At the r2SCAN meta-GGA level, As$_4$BeGeMgSi (space group #82) shows a lowest optical phonon at the zone centre (negative if imaginary) of 95.57 cm⁻¹.
At the WC level, V2MoRu (space group Fm-3m) (remark: doubtful) shows a mean Fermi velocity of 3.035 10⁵ m/s.
At the MACE-MPA-0 (machine-learned potential) level, AsI$_6$Li$_2$Tl (space group #148) (under uniaxial strain of +2% in the [0001] direction, other dimensions fixed) shows an energy relative to the unstrained cell of 0.623 meV/atom and a uniaxial stress, positive in tension of 0.259 GPa.
According to r2SCAN meta-GGA, Co$_3$Rh$_2$ (space group #139) has a density of states within about 0.4 eV of the Fermi level of 1.096 states/eV per atom, a spin polarisation near the Fermi level of -38.75 % and a largest spin moment on one atom of 2.006 μB.
At the DFT (PBEsol) level, Ge$_5$N$_8$Sn (space group #166) shows an elastic constant C33 of 467.3 GPa, an elastic constant C44 of 137.2 GPa, a Poisson's ratio (Hill average) of 0.219, a Vickers hardness (empirical estimate) of 22.74 GPa, a longitudinal speed of sound in a polycrystal of 7.899 km/s and a transverse speed of sound in a polycrystal of 4.739 km/s.
According to r2SCAN meta-GGA, AgBa$_2$Li$_3$Y$_2$ (space group #107) has an energy of formation of 0.03 eV/atom.
According to HSE06 hybrid DFT, KScS2 (space group R-3m) has a computed band gap of 2.82 eV.
At the PBEsol+DMFT level, F$_6$MoSb (space group #148) shows a largest lasting moment of a d shell in the paramagnet of 2.880 μB and a largest instantaneous moment of a d shell of 2.973 μB.